DFT results

[r2SCAN+rVV10] Q³ α-cristobalite SiO2(101) surface (4.9 SiOH nm⁻²), band of the Si-O stretch of OH bonded to Hf and Si (one mode per cell) at the reacting site after the step Hf-O-H* + Zr(NMe2)4 → Hf-O-Zr(NMe2)3* + HNMe2 (earlier: HfCl4 binds at O-H and loses Cl as HCl, then H2O replaces the grafted group's Cl with OH, releasing HCl (three times)), 1.6 nm² supercell (remark: such values missed their lab check in r2SCAN+rVV10; the product may have lower forms): harmonic frequency = 862 cm-1, harmonic frequency with H replaced by D = 872 cm-1